Calculated properties

LiNi2Si [Fm-3m, #225] was studied in r2SCAN (remark: not checked against measurements), where its Si p contribution to the projected density of states at the Fermi level equals 20 %.